DFT results

zincblende InSb, Sc_In center, on 1 of 16 sublattice sites | DFT (r2SCAN) | substitutional energy: -0.70 eV
Zr3HfC2 (space group P-3m1), P_C center (next to 6 Zr), on 1 of 12 sublattice sites | PET-OMAD-S (machine-learned potential) | substitutional energy: -0.34 eV
Zr4NiGa (space group I422), Zn substituting for Ni, 1 in 4 | DFT (LDA) (remark: doubtful: it includes the strain energy of another functional's geometry) | substitutional energy: 0.39 eV
Pd3CoSi4 (space group Pm), Ni_Co center, on 1 of 4 sublattice sites | r2SCAN+rVV10 | substitutional energy: -0.03 eV
Ag2GeSeTe2 (space group Cm), Pb_Ge center, on 1 of 6 sublattice sites | hybrid DFT (HSE06) | substitutional energy: 0.22 eV
Ga4InAs4Sb (space group Imm2), Se_Sb center, on 1 of 5 sublattice sites | PET-OMat-S (machine-learned potential) | substitutional energy: -0.75 eV
Ni3In (space group P63/mmc), Ti substituting for In, 1 in 6 | BEEF-vdW (remark: doubtful: it includes the strain energy of another functional's geometry) | substitutional energy: -1.33 eV
GaInN2 (space group Pc), O_N center (site 3 of 4), on 1 of 16 sublattice sites | DFT (r2SCAN) | substitutional energy: -1.75 eV
AlGa2InP4 (space group P-42m), Hg_Ga center, on 1 of 8 sublattice sites | DFT (LDA) (remark: doubtful: it includes the strain energy of another functional's geometry) | substitutional energy: 1.60 eV
Zn5CdSe6 (space group Cm), P_Se center (site 1 of 6), on 1 of 18 sublattice sites | r2SCAN+D3(BJ) | substitutional energy: 2.13 eV
SnAg3La4 (space group I4/mmm), Bi_Sn center, on 1 of 4 sublattice sites | SevenNet-0 (machine-learned potential) | substitutional energy: -0.33 eV
ScYCS (space group R3m), Si_C center, on 1 of 13 sublattice sites | DFT (r2SCAN) | substitutional energy: 1.26 eV
US2O9 (space group P-1), N substituting for O (site 1 of 9), 1 in 18 | DFT-PBEsol | substitutional energy: 4.81 eV
Ir2LaGeP (space group Cmme), Si_Ge center, on 1 of 6 sublattice sites | r2SCAN+rVV10+SOC (remark: doubtful: it includes the strain energy of another functional's geometry) | substitutional energy: -0.51 eV
Y2NO (space group R-3m), C substituting for N, 1 in 7 | hybrid DFT (HSE06) | substitutional energy: 2.01 eV
Rh2SrB2 (space group Fddd), Ba_Sr center, on 1 of 8 sublattice sites | PET-MAD-S 1.6 (machine-learned potential) | substitutional energy: 0.59 eV